When orthorhombic vanadium molybdenum niobium oxide (VMo2NbO8) (Pmmm) is calculated with AM05 (remark: doubtful), the mean density of states in a window of roughly ±0.4 eV centred on E_F is 0.569 states/eV per atom.
When a neutral vacant As site (Va(As)) in rhombohedral AlBAsSb (R3m) (supercell size: 28 atoms) is calculated with r2SCAN meta-GGA, the mean density of states in a window of roughly ±0.4 eV centred on E_F is 0.150 states/eV per atom.
We ran DFT (PBEsol) on 4H-Cu (P6_3/mmc) and found that its mean density of states in a window of roughly ±0.4 eV centred on E_F is 0.296 states/eV per atom.
When trigonal PtSnSSe3 (P3m1) is calculated with r2SCAN meta-GGA, the mean density of states in a window of roughly ±0.4 eV centred on E_F is 0.135 states/eV per atom.
We ran DFT (PBE) on In substituting for Pt (In(Pt)) (next to 3 S, 1 Se and 2 Te) in monoclinic Pt3TeS3Se2 (Cm) (site fraction 1/9) and found that its mean density of states in a window of roughly ±0.4 eV centred on E_F is 0.223 states/eV per atom.
When trigonal WNb2CN2 (P3m1) is calculated with DFT (PBE) (remark: doubtful), the mean density of states in a window of roughly ±0.4 eV centred on E_F is 0.174 states/eV per atom.
We ran DFT (PBEsol) on a neutral vacant Ni site (Va(Ni)) in orthorhombic palladium nickel germanide (PdNiGe2) (Pmn2_1) (supercell size: 32 atoms) and found that its mean density of states in a window of roughly ±0.4 eV centred on E_F is 0.317 states/eV per atom.
When hexagonal MoZrCS (P-6m2) is calculated with DFT (PBEsol), the mean density of states in a window of roughly ±0.4 eV centred on E_F is 0.500 states/eV per atom.